First-principles data

When the B–Sc complex (BAl–ScAl) in 2H-AlN (charge +1, spin 1/2, about Cs symmetry, nucleus: Al with 4 N at 1.86 to 1.89 Å, 1.89 Å from the atom with the most spin, mean of 2 alike) is calculated with DFT-HSE06, the ²⁷Al nuclear quadrupole coupling constant (NQCC) is -4.34 MHz, the electric field gradient asymmetry parameter is 0.85, the spin density integrated over the atom's Voronoi cell is 0.000 electrons, the l = 0 projected spin population in the atom's PAW sphere is -0.003 electrons, the PAW-sphere p spin population of the atom is -0.005 electrons and the integrated d spin density inside the atomic PAW sphere is 0.005 electrons.

We ran DD-PBE0 on HSE06 geometries on the Hf–vacancy complex (HfAl–VO) in α-Al2O3 [R-3c] (charge -1, spin 1, about C1 symmetry, nucleus: Al with 5 O at 1.83 to 2.07 Å, 2.65 Å from the atom with the most spin, mean of 2 alike) (remark: the ground state is unsure) and found that its ²⁷Al nuclear quadrupole coupling constant (NQCC) is -9.08 MHz and its spin density integrated over the atom's Voronoi cell is 0.192 electrons.